First-principles data

We ran r²SCAN on Co (Fm-3m) (no spin) and found that its density is 9.85 g/cm3, its cohesive energy of the solid is 4.23 eV atom⁻¹ and its electronic density of states at the Fermi level N(EF) is 1.856 per eV per atom. Experiment gives Co (fcc, Fm-3m) a density of 8.8 g/cm³ (298 K) and a cohesive energy of 440 kJ/mol (heat of atomization at 298 K). We ran r²SCAN on rhombohedral La3PS3 (R3c, #161) and found that its density is 5.27 g/cm3, its energy relative to the most stable decomposition products is -8 meV per atom and its cohesive energy of the solid is 5.76 eV atom⁻¹. When hexagonal Ti5Si3 (P6_3/mcm, #193) is calculated with r²SCAN, the density is 4.38 g/cm3, the energy relative to the most stable decomposition products is -37 meV per atom, the cohesive energy of the solid is 5.48 eV atom⁻¹ and the electronic density of states at the Fermi level N(EF) is 0.49 per eV per atom. Measurements on it find a density of 4.32 g/cm³ (hexagonal, X-ray density). When LaCu2In (Fm-3m) is calculated with PBE, the density is 7.69 g/cm3, the energy relative to the most stable decomposition products is 45 meV per atom, the cohesive energy of the solid is 3.68 eV atom⁻¹ and the electronic density of states at the Fermi level N(EF) is 0.40 per eV per atom. When orthorhombic Lu2NiIn (Cmcm, #63) is calculated with r²SCAN, the density is 9.90 g/cm3, the energy relative to the most stable decomposition products is 51 meV per atom, the cohesive energy of the solid is 4.39 eV atom⁻¹ and the electronic density of states at the Fermi level N(EF) is 0.58 per eV per atom. When trigonal Ti2Hg2O (P-3m1, #164) is calculated with r²SCAN, the density is 10.78 g/cm3, the cohesive energy of the solid is 3.72 eV atom⁻¹ and the electronic density of states at the Fermi level N(EF) is 0.286 per eV per atom. We ran r²SCAN on rhombohedral BaNb2O3(PO4)2 (R32, #155) and found that its density is 4.22 g/cm3, its energy relative to the most stable decomposition products is -12 meV per atom and its cohesive energy of the solid is 6.17 eV atom⁻¹. When rhombohedral K3VO4·3H2O (R3, #146) is calculated with r²SCAN, the density is 2.03 g/cm3, the energy relative to the most stable decomposition products is 40 meV per atom and the cohesive energy of the solid is 4.07 eV atom⁻¹. We ran r²SCAN on orthorhombic Ba2NiCu2N2 (Cmce, #64) and found that its density is 5.82 g/cm3, its cohesive energy of the solid is 4.08 eV atom⁻¹ and its electronic density of states at the Fermi level N(EF) is 0.22 per eV per atom. We ran r²SCAN on hexagonal BaTh2Cu6 (P6/mmm, #191) and found that its density is 8.59 g/cm3, its cohesive energy of the solid is 4.26 eV atom⁻¹ and its electronic density of states at the Fermi level N(EF) is 0.50 per eV per atom. When rhombohedral ScWN3 (R-3, #148) is calculated with r²SCAN, the density is 7.72 g/cm3, the energy relative to the most stable decomposition products is 60 meV per atom and the cohesive energy of the solid is 6.36 eV atom⁻¹. We ran r2SCAN+rVV10 on orthorhombic ZrPdAu (Fdd2, #43) and found that its density is 12.27 g/cm3, its cohesive energy of the solid is 5.37 eV atom⁻¹ and its electronic density of states at the Fermi level N(EF) is 0.639 per eV per atom.